Computed values

Bismuth incorporated on the sulfur sublattice (Bi_S) in zinc-blende beryllium sulfide (1 in 27) was studied in r2SCAN meta-GGA, where its net spin moment of the cell equals 1 μB and its largest spin moment on one atom equals 0.184 μB.